Simulation summary

| crystal | space group | system | theory | remark | result |
|---|---|---|---|---|---|
| rutile TiO2 | P4_2/mnm | Tc_Ti center, charge -2, spin 3/2, about Cs symmetry, nucleus: Ti with 6 O at 2.00 to 2.03 Å, 3.58 Å from the atom with the most spin | DD-PBE0 on HSE06 geometries | not checked against measurements; this charge is never the stable one | nuclear quadrupole coupling constant C_Q of ⁴⁷Ti 25.7 MHz |
| reaction Mo((CH3)3CN)2(N(CH3)2)2* → Mo((CH3)3CN)2(N(CH3)2)* + N(CH3)2* on Si-terminated tetragonal MoSi2(112) precovered with 4.8 H per nm² | - | A = 1.65 nm² | harmonic transition-state theory on RPBE//rev-vdW-DF2 | may be too fast, as any rise to the separated fragments isn't counted; the reactant is unbound in this method, so this means little | log10(k_f/s⁻¹) at 200 °C 11.1; log10(k_f/s⁻¹) at 300 °C 11.5; log10(k_f/s⁻¹) at 400 °C 11.8 |
| Si(111) whose top-layer Si atoms each carry one F | - | etch step F2(g) → F (on a further Si) + F (on its neighbour Si and a further Si), with the surface's Si-Si parted (the first reaction of F2 near the Si-Si back bond of (*Si)3SiF), cell area 1.15 nm² | transition-state theory on r²SCAN+rVV10 | this method missed its lab check on barriers; a structure isn't fully relaxed; another bond may react more easily | log10 of the reaction rate per free site (s⁻¹) from the gas at 1 Torr and 25 °C 1.3; log10 of the reaction rate per free site (s⁻¹) from the gas at 1 Torr and 250 °C 2.1; log10 of the reaction rate per free site (s⁻¹) from the gas at 1 Torr and 600 °C 2.7 |
| amorphous oxide with a metal composition of In:Ga:Zn = 1:1:4 | - | Zn atom (bonded to 4 O; 2.53 Å from the defect) at interstitial H (charge -1; as a hydroxyl; nearest metals Zn at 2.3 Å, Zn at 2.5 Å, Zn at 2.5 Å, Zn at 2.6 Å and Ga at 2.9 Å) | r2SCAN | such values missed their lab check; a learned potential made the glass; it may ionize in a larger cell; metals trap two of the electrons, and in HSE06 such forms are almost never as stable as charge +1; includes a lasting rearrangement of the glass | ⁶⁷Zn NQCC (C_Q) 26.3 MHz; EFG asymmetry parameter η 0.67 |
| Si–N bond cleavage in the silicon nitride cluster model Si(NH2)2(OH)-N(SiH3)2 by HF with H3PO4 in aqueous solution | - | extra explicit H2O: 3, etchant: 1 mol/L, preassociated, mechanism: associative | ωB97M-V/SMD//B3LYP-D4 | this method missed its lab check | ΔG(separated reactants → reactant complex) at 25 °C 4.1 kJ mol⁻¹; free energy of intermediate 1 (adduct) at 25 °C with respect to the separated reactants -23.6 kJ mol⁻¹; Gibbs free energy change from the isolated reactants to the second transition state (involving 2 H transfers) at 25 °C 0.3 kJ mol⁻¹; relative free energy at 25 °C of the adduct formed as the second intermediate, with the sum of the isolated reactants set to zero -60.0 kJ mol⁻¹; free-energy change from the separated reactants to the third transition state at 25 °C (formation of the Si-F bond and transfer of 2 H) -17.2 kJ mol⁻¹; Gibbs energy ΔG at 25 °C of the third intermediate (an adduct) referenced to infinitely separated reactants -95.9 kJ mol⁻¹ |
| AlSb | F-43m | Sb on Al's site at the Sb core of the 30° Shockley partial, Burgers vector 1/6⟨112⟩, line along ⟨110⟩, glide plane (111), core structure: glide set, with its core atoms paired along the line, one defect per 17.5 Å of line | r2SCAN | this method missed its lab check in Si; includes the potential of a charged line, which depends on the cell | E_b to the dislocation (E_b > 0 attractive), E_F − E_VBM = 0.14 eV 0.10 eV; E_b to the dislocation (E_b > 0 attractive), E_F − E_VBM = 0.78 eV 1.03 eV |
| a-SiO2 slab with a surface OH concentration of 4.1 per nm² | - | reaction O-H* + O-SnMe(NMe2)2* → (O)2SnMe(NMe2)* + HNMe2 (later ligand exchange; following O-H* + SnMe(NMe2)3 → O-SnMe(NMe2)2* + HNMe2; the grafted Sn is bonded to one O of the surface), simulation cell of area 1.45 nm² | HSE06-D3(BJ)//r²SCAN+rVV10 with a CCSD(T) cluster correction | r2SCAN+rVV10 missed its lab check on barriers; a higher saddle may lie on the way; one patch of a glass that a learned potential made | energy barrier 0.56 eV; reverse barrier height measured from the adsorbed product state 0.97 eV; overall kinetic barrier (largest E_later − E_earlier over all pairs of states, counting desorption) 1.02 eV |
| ZrSiO4 | I41/amd | La on Zr's site next to a vacancy of O, charge +2, spin 1/2, about C1 symmetry | PBEsol on HSE06 geometries | the defect's images may have set the spin's place | total spin population on the La atoms 0.01 electrons; total spin population on the O atoms 1.02 electrons; total spin population on the Si atoms -0.01 electrons; total spin population on the Zr atoms -0.02 electrons |
| h-BN | P63/mmc | O on N's site next to a vacancy of B, at the measured lattice, charge -1, spin 1/2, about C2v symmetry | r²SCAN on HSE06 geometries | - | total spin population on the B atoms 0.01 electrons; total spin population on the N atoms 0.99 electrons; total spin population on the O atoms 0.00 electrons |
| amorphous In-Ga-Zn oxide (In:Ga:Zn = 10:1:1) | - | In atom (bonded to 4 O; to 5 O without the defect; 2.50 Å from the defect) at an O vacancy (charge 0; the missing O was bonded to 4 In; nearest metals In at 1.4 Å, In at 2.1 Å, In at 2.2 Å, In at 2.5 Å and In at 3.8 Å) | LAK on r²SCAN geometries | such values missed their lab check, which had only other elements; a learned potential made the glass; it may ionize in a larger cell | indium-115 quadrupolar coupling C_Q 121 MHz |
| hexagonal La2O3 | P-3m1 | Zn on La's site, charge +1, spin 1, about Cs symmetry, nucleus: O with 5 La at 2.70 to 2.78 Å and 4 O at 2.95 to 3.11 Å, with the most spin, mean of 2 alike | HSE06 | a lower, rearranged state exists | p contribution to the site's PAW-sphere spin magnetisation 0.692 electrons |
| SiO2 film on the Si(110) substrate | - | Si atom (bonded to 3 O at 1.60 to 1.62 Å and 1 Si at 2.34 Å; bonded to the added O; 1.4 Å into the amorphous SiO2 from the interface) at a Si dangling bond (backed by two O and one Si) with added O (charge -1; 1.8 Å into the amorphous SiO2 from the interface) in a stack | HSE06 ΔSCF | atoms' shifts narrowly missed their lab check; one small model of the interface; the frozen core made Si's shifts 12% too large in test molecules | Si 2p chemical shift relative to the same atom in the absence of the defect 0.33 eV |
| interstitial oxygen near the interface between amorphous SiO2 and amorphous InGaZnO4 in model 2 | - | distance to interface 2 = 5.2 Å, in a-InGaZnO4, CN(O) = 1 at q = +2, CN(Si) = 1 and CN(Zn) = 2 at q = -2 | TASK | one site in one model; the glass itself may hold the carrier; the defect moves or rebonds away from this site; its depth differs with its charge; the same calculation in HSE06 missed its lab check | E_t − E_v (+1/0), a-InGaZnO4 0.23 eV; E_t − E_v (0/-2), a-InGaZnO4 0.33 eV |
| clean Ir(111) | - | gain peak (mostly the rock of CH3 bonded to C) in the infrared difference spectrum (after less before, reacting groups only, field normal to the surface, 20 cm-1 line width) of the step ZnEt2 → ZnEt* + Et*, simulation cell of 1.0 nm² | r²SCAN+rVV10 | not checked against measurements; noisy force constants; the product may have lower forms | per-cell gain in infrared absorption intensity, given as that of one equally tall line 49 km/mol |
| Ag/WC(0001) (W-terminated, clean), single adatom | - | - | RPBE | the same calculation in r2SCAN+rVV10 missed its lab check on metal adatoms | E_b of the adatom relative to the free atom (negative = bound) -2.175 eV |
| bare α-Al2O3(0001) | - | band of the antisymmetric Si-C stretch of CH3 bonded to Si (mixed with the rock of CH3 bonded to Si; skeletal bend at Si bonded to two C, N and O; the higher in wavenumber of 2 such; one mode per cell) at the reacting site after the step SiMe2(NMe2)2 → SiMe2(NMe2)* + NMe2*, 1.4 nm² cell | r²SCAN+rVV10 | other bonds also changed, which the equation doesn't show; the product may have lower forms | mean length of the bonds involved in the stretch 1.839 Å; bond-parallel Cartesian force constant k_∥ between the two bonded atoms 16.1 eV/Å²; participation of the named motion in the band 44 % |
| Si–Ge bond cleavage in Si(GeH3)3-GeH3 (a cluster model of SiGe) by NH2O⁻ in aqueous solution | - | 1 M etchant, 3 more waters treated explicitly, associative channel | LC-ωPBE-D3(BJ)/SMD//B3LYP-D4 | this method missed its lab check; no saddle was found, so a constrained structure stands in for it | Gibbs energy at 25 °C of the second transition state, where the silicon–germanium bond breaks, referenced to infinitely separated reactants 53.9 kJ mol⁻¹ |
| protolytic ligand substitution of VCl4(g) with (CH3)3CNH2(g) that produces V((CH3)3CNH)Cl3(g) and releases HCl(g) | - | - | transition-state theory with Eckart tunneling on r²SCAN-D4//ωB97X-D3(BJ) | the same calculation in ωB97M-V missed its lab check on rates | base-10 logarithm of the limiting high-pressure rate constant k_∞ in cm³ molecule⁻¹ s⁻¹ at 100 °C -18.3; base-10 logarithm of the limiting high-pressure rate constant k_∞ in cm³ molecule⁻¹ s⁻¹ at 200 °C -17.6; base-10 logarithm of the limiting high-pressure rate constant k_∞ in cm³ molecule⁻¹ s⁻¹ at 300 °C -17.1; base-10 logarithm of the limiting high-pressure rate constant k_∞ in cm³ molecule⁻¹ s⁻¹ at 400 °C -16.7 |
| zinc-blende GaAs | F-43m | B on Ga's site next to Cu on Ga's site, charge -2, atom: Cu with 4 As at 2.36 to 2.38 Å, part of the defect | r²SCAN ΔSCF | such values missed their lab check, which had only other elements; one k-point can split like atoms by about 0.3 eV | Cu 2p core-level shift with respect to Cu_Ga in the -2 charge state -0.01 eV; initial-state contribution to the Cu 2p core-level shift relative to substitutional Cu on the Ga site in charge state -2 -0.03 eV; final-state contribution to the Cu 2p core-level shift relative to Cu on the Ga site in charge state -2 0.02 eV |
| adsorbate-free cubic-phase TaN(100) with structural distortion | - | C atom (bonded to 2 H, C and Ga, and to Ta of the surface) of intact adsorbed GaEt3, surface coverage 0.65 nm⁻² | PBEsol ΔSCF on r²SCAN+rVV10 geometries | its lab check passed, but had no case like this; the thin slab distorts; the surface is metastable, as it has a lower form; the slab is probably too thin, so it may be 0.4 eV off | C 1s core-level binding energy relative to E_F (calibrated against one experimental peak) 284.58 eV |
| Nb at an W site in a-Ni55W45 | - | site-averaged | PBEsol on r²SCAN geometries | the same calculation in r2SCAN missed its lab check; a learned potential made the glass; only 1 site gave a value; sites were chosen for an easy hop of the host's atom | ΔQ relative to W self-diffusion (ΔE_m − E_b, vacancy mechanism, E_b > 0 for attraction) -0.37 eV |
| aqueous cleavage of the Si-O bond of Si(OH)2-O in the ring Si(OH)2O(SiH2O) (a cluster model of strained SiO2) by F⁻ with NH4⁺ | - | extra explicit H2O: 3, etchant: 1 mol/L, preassociated, mechanism: associative | PBE0-D3(BJ)/SMD//B3LYP-D4 | this method missed its lab check | ΔG(separated reactants → reactant complex) at 25 °C 2.4 kJ mol⁻¹; ΔG‡(TS1) vs. separated reactants (Si–F formation, 25 °C) 22.5 kJ mol⁻¹; free energy ΔG of the reaction intermediate referenced to infinitely separated reactants (adduct, 25 °C) -30.8 kJ mol⁻¹; Gibbs energy at 25 °C of the second transition state, where the silicon–oxygen bond breaks, referenced to infinitely separated reactants -25.9 kJ mol⁻¹; free energy of the product complex with respect to the isolated reactants at 25 °C -81.4 kJ mol⁻¹ |
| (0001) Al0.25Ga0.75N capped with Al2O3 | - | Ga atom (bonded to 3 N at 1.95 to 1.97 Å; 1.9 Å from the defect's centre; 3.5 Å into the Al0.25Ga0.75N from the interface at the Ga face (0001) of Al0.25Ga0.75N) at an N vacancy (charge +1; 4.0 Å into the Al0.25Ga0.75N from the interface at the Ga face (0001) of Al0.25Ga0.75N) in a stack | HSE06 ΔSCF | atoms' shifts narrowly missed their lab check; one small model of the interface; the glass has partly ordered | Ga 2p core-level shift relative to the mean binding energy inside defect-free Al0.25Ga0.75N 0.57 eV |
| bare (100) face of TiN | - | C atom (in C3H10NSi; bonded to 3 H and Si; one of 3 alike) of the adsorbed product of the step SiMe3(NHSiMe3) → SiMe3* + NHSiMe3*, surface coverage 0.86 nm⁻² | RPBE ΔSCF on r²SCAN+rVV10 geometries | its lab check passed, but had no case like this; the program warned about the relaxation's electronic state; the product may have lower forms; the hole is probably overscreened in this small cell; a charge-transfer final state, so the main line may lie higher | C 1s core-level binding energy relative to E_F (calibrated against one experimental peak) 285.38 eV |